With RPBE, we obtain for an ordered alloy with Li on 1 of 16 Mo sites in Mo [Im-3m] (neutral Mo15Li cell of symmetry Pm-3m, in tension along [100], other stresses relaxed) a true tensile stress at 1% strain of 3.09 GPa, a true tensile stress at 2.5% strain of 7.36 GPa, a true tensile stress at 5% strain of 13.4 GPa, a true tensile stress at 7.5% strain of 18.2 GPa, a true tensile stress at 10% strain of 21.8 GPa and a true tensile stress at 12.5% strain of 23.6 GPa.
Calculations on CdS (cadmium(II) sulfide) [P63mc, no. 186] (WZ, [0001] tension, other σij = 0) with RPBE yield a true tensile stress at 13.1% strain of 6.62 GPa, a true tensile stress at 13.8% strain of 6.60 GPa, a true tensile stress at 14.4% strain of 6.41 GPa and a true tensile stress at 15% strain of 6.14 GPa.
Calculations on ZrB2 (zirconium boride) [P6/mmm, no. 191] (AlB2-type, uniaxial tension along [2-1-10], other stress components relaxed) with GGA-PBEsol (remark: past the first instability in r2SCAN) yield a true tensile stress at 12.5% strain of 47.9 GPa, a true tensile stress at 15% strain of 53.1 GPa, a true tensile stress at 17.5% strain of 57.1 GPa, a true tensile stress at 20% strain of 60.0 GPa, a true tensile stress at 22.5% strain of 61.9 GPa and a true tensile stress at 25% strain of 62.7 GPa.
With RPBE, we obtain for NbAl3 (niobium trialuminide) [I4/mmm, no. 139] (D0₂₂, uniaxial deformation normal to (100) with the transverse lattice clamped) (remark: past the first instability in r2SCAN) a true tensile stress at 18% strain of 25.9 GPa, a true tensile stress at 21% strain of 26.8 GPa, a true tensile stress at 24% strain of 27.0 GPa, a true tensile stress at 27% strain of 26.6 GPa and a true tensile stress at 30% strain of 25.9 GPa.